First-principles data

Calculations on zinc-blende AlAs (F-43m) (-1% biaxial strain in the (111) plane) with PBEsol+D4 yield an energy relative to the unstrained cell of 2.315 meV/atom and a mean in-plane stress, positive in tension of -1.672 GPa.
With SevenNet-l3i5 (machine-learned potential), we obtain for Eu2O2Se (P-3m1, No. 164) (-3% [11-20] uniaxial strain) an energy relative to the unstrained cell of 3.918 meV/atom and a uniaxial stress, positive in tension of -2.122 GPa.